Computed values

MnLiF4 in P2_1/c | PBEsol+DMFT | maximum long-time d-shell magnetic moment in the paramagnetic phase: 3.925 μB | max. instantaneous d moment: 3.976 μB